Simulation summary

transport of a substitutional Mg atom with an accompanying vacancy on the Ni sublattice along the Σ3 (111)[1-10] symmetric tilt grain boundary of CsCl-prototype NiAl; DFT (r2SCAN) (remark: not checked against measurements); defect segregation energy, E_seg, from the NiAl bulk to the boundary (negative for attraction) -0.75 eV
diffusion of the pair of substitutional S and a vacancy on Ni sites along the coincidence interface of NiAl(110) with two sheets of graphene, 9:20 coincidence cell, 30° rotation, graphene strained 0.8% and -1.2%; rev-vdW-DF2 (remark: the same calculation in r2SCAN missed its lab check; an idealized interface); defect segregation energy, E_seg, from the NiAl bulk to the boundary (negative for attraction) -2.54 eV